First-principles data

Within GGA-PBE, the (112̄0) face of PdInSn₂ (P3̄m1) (t_film = 8.9 Å) is found to have a computed energy gap of 0.00 eV. The (112̄0) face of InGaAlAs₃ (P3m1) (t_film = 4.1 Å) was studied in HSE06@PBE, where its computed energy gap equals 2.32 eV. Within LDA+SOC, Na₃BSeS₂ (C2/c) is found to have a computed energy gap of 2.22 eV. InAlO3 (P63/mmc) was studied in PBE0@PBE, where its computed energy gap equals 4.70 eV. Within HSEsol, Mg₃ZnTeSe₃ (Imma) is found to have a computed energy gap of 1.25 eV. Within PW91, the (0 0 1) face of ZnP₂O₆ (C2/c) (t_film = 4.7 Å) is found to have a computed energy gap of 2.88 eV. Within HSEsol, SrPbHfTiO₆ (I4̄) is found to have a computed energy gap of 3.80 eV. The (0 0 1) face of Si (C2/m) (H-terminated 11.0 Å slab) was studied in HSE06@PBE, where its computed energy gap equals 1.77 eV. Measurements on bulk Si (Fd-3m) find a band gap of 1.1 eV (bulk).